Q: What does scalar-relativistic MP2 give for the Li–Ni pair (neutral atoms, isolated) (lowest state found, referenced to the free atoms) (remark: not checked against measurements)?
A: The interaction energy (1.8 Å apart) is -1.209 eV.

Task: estimate the scalar-relativistic LDA result for the Mg–Au pair (neutral atoms, isolated) (lowest state found, referenced to the free atoms) (remark: not checked against measurements).
Answer: interaction energy (2 Å apart) -1.175 eV and interaction energy (2.2 Å apart) -2.078 eV

Q: What does scalar-relativistic LDA give for the Ca–Ni pair (neutral atoms, isolated) (lowest state found, referenced to the free atoms) (remark: not checked against measurements)?
A: The interaction energy (0.2 Å apart) is 10441.2 eV, the interaction energy (0.25 Å apart) is 6416.8 eV, the interaction energy (0.3 Å apart) is 4111.7 eV, the interaction energy (0.35 Å apart) is 2760.5 eV, the interaction energy (0.4 Å apart) is 1941.2 eV and the interaction energy (0.45 Å apart) is 1416.5 eV.

Task: estimate the scalar-relativistic LDA result for the Ti–Cs pair (neutral atoms, isolated) (lowest state found, referenced to the free atoms) (remark: not checked against measurements).
Answer: interaction energy (0.7 Å apart) 636.1 eV, interaction energy (0.8 Å apart) 403.4 eV, interaction energy (0.9 Å apart) 267.3 eV, interaction energy (1 Å apart) 178.6 eV, interaction energy (1.1 Å apart) 118.2 eV and interaction energy (1.2 Å apart) 79.60 eV

Task: estimate the scalar-relativistic CCSD(T) result for the Fe–Y pair (neutral atoms, isolated) (lowest state found, referenced to the free atoms) (remark: not checked against measurements; less sure, as one determinant describes the pair poorly).
Answer: interaction energy (1.4 Å apart) 10.78 eV, interaction energy (1.5 Å apart) 5.625 eV, interaction energy (1.8 Å apart) 0.305 eV and interaction energy (2 Å apart) 0.485 eV

Task: estimate the scalar-relativistic Hartree-Fock result for the Mn–W pair (neutral atoms, isolated) (lowest state found, referenced to the free atoms) (remark: not checked against measurements; lacks spin-orbit coupling, which matters here).
Answer: interaction energy (1 Å apart) 131.4 eV, interaction energy (1.1 Å apart) 80.76 eV, interaction energy (1.2 Å apart) 51.33 eV, interaction energy (1.3 Å apart) 33.79 eV, interaction energy (1.4 Å apart) 23.01 eV and interaction energy (1.5 Å apart) 16.27 eV

Task: estimate the scalar-relativistic CCSD(T) result for the Sc–Mo pair (neutral atoms, isolated) (lowest state found, referenced to the free atoms) (remark: not checked against measurements).
Answer: interaction energy (0.4 Å apart) 2897.2 eV, interaction energy (0.45 Å apart) 2077.0 eV, interaction energy (0.5 Å apart) 1530.5 eV, interaction energy (0.6 Å apart) 877.5 eV, interaction energy (0.7 Å apart) 522.8 eV and interaction energy (0.8 Å apart) 306.7 eV

Task: estimate the scalar-relativistic PBE0 result for the Ni–Rb pair (neutral atoms, isolated) (lowest state found, referenced to the free atoms) (remark: not checked against measurements).
Answer: interaction energy (0.6 Å apart) 931.6 eV, interaction energy (0.7 Å apart) 536.9 eV, interaction energy (0.8 Å apart) 300.7 eV, interaction energy (0.9 Å apart) 174.6 eV, interaction energy (1 Å apart) 105.2 eV and interaction energy (1.1 Å apart) 64.84 eV

Q: What does scalar-relativistic LDA give for the Zn–Tc pair (neutral atoms, isolated) (lowest state found, referenced to the free atoms) (remark: not checked against measurements)?
A: The interaction energy (1.3 Å apart) is 33.41 eV, the interaction energy (1.4 Å apart) is 21.40 eV, the interaction energy (1.5 Å apart) is 13.38 eV, the interaction energy (1.6 Å apart) is 8.014 eV, the interaction energy (1.8 Å apart) is 2.306 eV and the interaction energy (2 Å apart) is 0.071 eV.

Task: estimate the scalar-relativistic CCSD(T) result for the Mg–As pair (neutral atoms, isolated) (lowest state found, referenced to the free atoms) (remark: not checked against measurements).
Answer: interaction energy (0.25 Å apart) 4784.6 eV, interaction energy (0.3 Å apart) 3133.5 eV, interaction energy (0.35 Å apart) 2123.9 eV, interaction energy (0.4 Å apart) 1485.7 eV, interaction energy (0.45 Å apart) 1073.6 eV and interaction energy (0.5 Å apart) 800.2 eV

Task: estimate the scalar-relativistic Hartree-Fock result for the P–Zr pair (neutral atoms, isolated) (lowest state found, referenced to the free atoms) (remark: not checked against measurements).
Answer: interaction energy (1.1 Å apart) 76.96 eV, interaction energy (1.2 Å apart) 50.36 eV, interaction energy (1.3 Å apart) 33.26 eV, interaction energy (1.4 Å apart) 21.67 eV, interaction energy (1.5 Å apart) 14.07 eV and interaction energy (1.6 Å apart) 8.789 eV

Task: estimate the scalar-relativistic CCSD(T) result for an isolated pair of neutral Ca and Sn atoms (lowest electronic state found, relative to the separate atoms) (remark: not checked against measurements).
Answer: interaction energy (1.3 Å apart) 53.37 eV, interaction energy (1.4 Å apart) 36.83 eV, interaction energy (1.5 Å apart) 25.55 eV, interaction energy (1.6 Å apart) 17.87 eV, interaction energy (1.8 Å apart) 8.995 eV and interaction energy (2 Å apart) 4.756 eV

Task: estimate the scalar-relativistic Hartree-Fock result for the O–K pair (neutral atoms, isolated) (lowest state found, referenced to the free atoms) (remark: not checked against measurements).
Answer: interaction energy (0.35 Å apart) 1002.9 eV, interaction energy (0.4 Å apart) 731.4 eV, interaction energy (0.45 Å apart) 551.8 eV, interaction energy (0.5 Å apart) 421.9 eV, interaction energy (0.6 Å apart) 240.5 eV and interaction energy (0.7 Å apart) 135.0 eV

Task: estimate the scalar-relativistic Hartree-Fock result for the P–Ru pair (neutral atoms, isolated) (lowest state found, referenced to the free atoms) (remark: not checked against measurements).
Answer: interaction energy (0.2 Å apart) 11804.1 eV, interaction energy (0.25 Å apart) 7232.1 eV, interaction energy (0.3 Å apart) 4759.3 eV, interaction energy (0.35 Å apart) 3320.0 eV, interaction energy (0.4 Å apart) 2355.4 eV and interaction energy (0.45 Å apart) 1679.5 eV

Q: What does scalar-relativistic ωB97M-V give for the Rb–I pair (neutral atoms, isolated) (lowest state found, referenced to the free atoms) (remark: not checked against measurements)?
A: The interaction energy (0.3 Å apart) is 11403.5 eV, the interaction energy (0.35 Å apart) is 7811.2 eV, the interaction energy (0.4 Å apart) is 5388.8 eV, the interaction energy (0.45 Å apart) is 3832.1 eV, the interaction energy (0.5 Å apart) is 2826.4 eV and the interaction energy (0.6 Å apart) is 1648.6 eV.

Task: estimate the scalar-relativistic ωB97M-V result for the Be–Re pair (neutral atoms, isolated) (lowest state found, referenced to the free atoms) (remark: not checked against measurements; lacks spin-orbit coupling, which matters here).
Answer: interaction energy (1.3 Å apart) 9.691 eV, interaction energy (1.4 Å apart) 6.244 eV, interaction energy (1.5 Å apart) 3.926 eV, interaction energy (1.6 Å apart) 2.382 eV, interaction energy (1.8 Å apart) 0.859 eV and interaction energy (2 Å apart) 0.303 eV

Q: What does scalar-relativistic MP2 give for a free pair of neutral iron atoms (lowest state found, referenced to the free atoms) (remark: not checked against measurements)?
A: The interaction energy (0.6 Å apart) is 559.4 eV, the interaction energy (0.7 Å apart) is 300.6 eV, the interaction energy (0.8 Å apart) is 169.1 eV and the interaction energy (0.9 Å apart) is 95.52 eV.

Task: estimate the scalar-relativistic MP2 result for an isolated pair of neutral He and Kr atoms (lowest electronic state found, relative to the separate atoms) (remark: the same calculation in r2SCAN missed its lab check on noble gases' repulsion below 80 eV).
Answer: interaction energy (1.4 Å apart) 7.477 eV, interaction energy (1.5 Å apart) 5.401 eV, interaction energy (1.6 Å apart) 3.872 eV, interaction energy (1.8 Å apart) 1.948 eV, interaction energy (2 Å apart) 0.954 eV and interaction energy (2.2 Å apart) 0.453 eV

Q: What does scalar-relativistic MP2 give for the N–I pair (neutral atoms, isolated) (lowest state found, referenced to the free atoms) (remark: not checked against measurements)?
A: The interaction energy (0.7 Å apart) is 267.5 eV, the interaction energy (0.8 Å apart) is 169.5 eV, the interaction energy (0.9 Å apart) is 110.2 eV, the interaction energy (1 Å apart) is 69.27 eV, the interaction energy (1.1 Å apart) is 42.09 eV and the interaction energy (1.2 Å apart) is 24.53 eV.

Q: What does scalar-relativistic ωB97M-V give for the Ar–Br pair (neutral atoms, isolated) (lowest state found, referenced to the free atoms) (remark: not checked against measurements)?
A: The interaction energy (1.8 Å apart) is 6.979 eV, the interaction energy (2 Å apart) is 3.454 eV, the interaction energy (2.2 Å apart) is 1.652 eV, the interaction energy (2.4 Å apart) is 0.754 eV, the interaction energy (2.6 Å apart) is 0.318 eV and the interaction energy (2.8 Å apart) is 0.113 eV.

Task: estimate the scalar-relativistic r2SCAN result for the H–Sr pair (neutral atoms, isolated) (lowest state found, referenced to the free atoms) (remark: not checked against measurements).
Answer: interaction energy (0.05 Å apart) 7320.3 eV, interaction energy (0.07 Å apart) 4588.4 eV, interaction energy (0.1 Å apart) 2695.5 eV, interaction energy (0.125 Å apart) 1879.3 eV, interaction energy (0.15 Å apart) 1367.5 eV and interaction energy (0.2 Å apart) 790.3 eV

Q: What does scalar-relativistic CCSD(T) give for an isolated pair of neutral S and Ni atoms (lowest electronic state found, relative to the separate atoms) (remark: not checked against measurements)?
A: The interaction energy (0.5 Å apart) is 857.4 eV, the interaction energy (0.7 Å apart) is 273.3 eV, the interaction energy (0.8 Å apart) is 152.4 eV, the interaction energy (0.9 Å apart) is 88.45 eV, the interaction energy (1 Å apart) is 53.42 eV and the interaction energy (1.1 Å apart) is 32.51 eV.

Task: estimate the scalar-relativistic r2SCAN result for the Mg–Sr pair (neutral atoms, isolated) (lowest state found, referenced to the free atoms) (remark: not checked against measurements).
Answer: interaction energy (0.2 Å apart) 8664.4 eV, interaction energy (0.25 Å apart) 5408.6 eV, interaction energy (0.3 Å apart) 3530.7 eV, interaction energy (0.35 Å apart) 2410.3 eV, interaction energy (0.4 Å apart) 1717.7 eV and interaction energy (0.45 Å apart) 1269.2 eV

Q: What does scalar-relativistic LDA give for an isolated pair of neutral Cl and Pd atoms (lowest electronic state found, relative to the separate atoms) (remark: not checked against measurements)?
A: The interaction energy (2 Å apart) is -3.362 eV.